Computed values

PET-OMat-S (machine-learned potential) predicts that TaMoCo2 [Cmmm] ([001]–[100] shear strain: +2.4%) (remark: without LO-TO splitting) has a top optical phonon of 242 cm⁻¹.

PET-OMAD-S (machine-learned potential) predicts that ZnTiSb2 [R3m] (remark: without LO-TO splitting) has a top optical phonon of 257 cm⁻¹.

PET-OMAD-S (machine-learned potential) gives In2AuP3 [P3m1] (remark: without LO-TO splitting) a top optical phonon of 314 cm⁻¹.

EAM (force field) gives alpha-Mg ((0001) in-plane biaxial strain of +2%) (remark: without LO-TO splitting) a top optical phonon of 323 cm⁻¹. Measurements on unstrained Mg (hcp, P63/mmc) find a highest zone-centre phonon of 7.23 THz (290 K, Γ3+ mode, from force-constant fit to measured phonon data).